Calculated properties

La₂In [P6₃/mmc] | DFT-PBEsol | volume: 30.9 Å³ per atom